Simulation summary

compound	symmetry	theory	remark	formation energy [eV/atom]
Fe3Co3NiPt	C2/m	DFT-PBEsol	-	-0.03
RhAu3Cu4	C2/m	PET-MAD-S 1.6 (machine-learned potential)	-	-0.01
Mn2CoAl2B2	Cmmm	DFT-HSE06	doubtful: it includes the strain energy of another functional's geometry	-0.06
Ba2SrSn2Sb4	C2/m	SG4	doubtful: it includes the strain energy of another functional's geometry	-0.67
Ag3PtAu4Al8	P1	DFT-r2SCAN	-	-0.34
α-VIr	Cmmm	r²SCAN+SOC	-	-0.60
Ti6C2N	P42/mnm	DFT-HSE06	doubtful: it includes the strain energy of another functional's geometry	-1.01
K2HgGeSe4	I-42m	BLYP	doubtful: it includes the strain energy of another functional's geometry	-0.78
Hf2TiCrC4	C2/m	MACE-MPA-0 (machine-learned potential)	-	-0.65
La3ScI4Br4	Cm	HSE06+D3(BJ)	-	-1.92
Cs2LaBiSe4	P2/m	WC	-	-1.29
potassium tribromide	R-3m	DFT (LDA)	doubtful: it includes the strain energy of another functional's geometry	-1.14